DFT results

MoSSe3V (P3m1) by PBE+D3(BJ) => density of states within about 0.2 eV of the Fermi energy 0.232 states/eV per atom, degree of spin polarisation around EF -23.58 %, highest spin moment of any atom 0.833 μB